trigonal ordered HgS0.25Se0.75 (P3m1)
functional: revTPSS
calculated electronic band gap: 0.00 eV